Simulation summary

Crystal, Symmetry, System, Theory, Remark, Result, experimental value
MnP-type molybdenum monoarsenide, "Pnma, No. 62", +4.5% [001]/[010] shear strain, r2SCAN, -, average nearest-neighbor distance 2.537 Å; distance from molybdenum to the closest atom in its first coordination shell 2.537 Å; distance from molybdenum to the furthest atom in its first coordination sphere 2.687 Å, -
Ag2Cr2TiSe6, "P-31m, No. 162", -, MACE-MPA-0 (machine-learned potential), -, single-crystal elastic constant C44 3.30 GPa; ν (Hill average) 0.419, -
Ti2Cu7, "Fmmm, No. 69", at the lattice parameters of Ti2Co7, PBEsol, -, average nearest-neighbor distance 2.322 Å; mean distance between the Cu site and its first-shell neighbors 2.520 Å, -
YLuLa2O6, "P-3m1, No. 164", -, HSE06, -, computed VBM–CBM gap 3.49 eV, -
calcium silicon nitride (CaSiN2), "I-42d, No. 122", -, SCAN+rVV10, -, computed minimum direct band gap 4.664 eV, "CaSiN2 (orthorhombic, Pbca): optical gap 4.16 eV (powder, diffuse reflection spectrum)"
VZnCd2, "P4/mmm, No. 123", -, r2SCAN, -, average volume per atom 17.0 Å³/atom, -
Ba3SSe2, P-3m1, -, PBEsol, -, computed minimum direct band gap 2.010 eV, -
NaMgSb, "P4/nmm, No. 129", uniaxial [110] strain of -2%, HSE06@PBE, -, computed minimum direct band gap 1.746 eV, -
Ba5Bi2OTe, "P4/mmm, No. 123", -, SCAN, -, hole effective mass (harmonic mean over directions) 0.208 m_0, -
C6H4ClNO2, "P-1, No. 2", under 3 GPa pressure, r²SCAN+rVV10, -, computed minimum direct band gap 3.588 eV, -
ZnNi5, "Cmmm, No. 65", -, MS-B86bl, doubtful: it includes the strain energy of another functional's geometry, ΔHf -0.07 eV per atom, -
Co5CuAl6, "Cmmm, No. 65", -, PBEsol, -, a 4.041 Å; unit cell dimension b 12.13 Å; lattice constant c 5.637 Å; density 6.249 g cm⁻³; average nearest-neighbor distance 2.445 Å, -
Co3Pt4Cu5, "P3m1, No. 156", -, rVV10, -, mean density of states in a window of roughly ±0.4 eV centred on EF 0.775 states/eV per atom; spin polarization around the Fermi energy -34.86 %; maximum atom-resolved spin moment 1.805 μ_B, -
CoGaAl2, Cmcm, -, r2SCAN, -, a 3.028 Å; unit cell dimension b 9.174 Å; lattice constant c 7.949 Å; density 5.493 g cm⁻³; average nearest-neighbor distance 2.437 Å; distance from aluminum to the closest atom in its first coordination shell 2.421 Å, -
Ni3InSnS2, "R-3m, No. 166", +0.75% biaxial strain parallel to (0001), r2SCAN, -, (0001) out-of-plane strain -0.482 %, -
Fe6Co2Pt3Ni, Amm2, +2.25% biaxial strain in the (100) plane, PBEsol, -, mean density of states in a window of roughly ±0.4 eV centred on EF 0.987 states/eV per atom; spin polarization around the Fermi energy -38.52 %; maximum atom-resolved spin moment 2.791 μ_B; average in-plane stress (tensile positive) 3.767 GPa, -
C2H8N6NiS2, "P2_1/c, No. 14", -, rVV10, -, average electron effective mass 2.54 m_0, -
Hf2Sn3S6Se4, "P3m1, No. 156", under 1 GPa pressure, r²SCAN+D3(BJ), -, average volume per atom 23.1 Å³/atom, -
C7H7ClN2S, "P-1, No. 2", under 2 GPa pressure, SCAN+rVV10, doubtful, hole effective mass (harmonic mean over directions) 2.534 m_0, -
Mn3Co3Pt2Ni2, "P4mm, No. 99", -, PET-OMat-S (machine-learned potential), -, lowest zone-center optical phonon frequency (negative if imaginary) 49.82 cm^-1, -
Mo3WTe8, "Imm2, No. 44", uniaxial [100] strain of -1.6%, LDA, -, average volume per atom 24.2 Å³/atom, -
SbBS, "R-3m, No. 166", at the lattice parameters of SbBSe, HISS, -, mean density of states in a window of roughly ±0.2 eV centred on EF 0.101 states/eV per atom, -
Al3GaS4F4, P3m1, -, rVV10, -, bulk modulus B0 36 GPa, -
In3Al2As5, C2/m, -, r2SCAN, -, average volume per atom 21.1 Å³/atom, -